PBEsol+D3(BJ) gives Li6CdCl8 in Fm-3m an average volume per atom of 17 Å³/atom.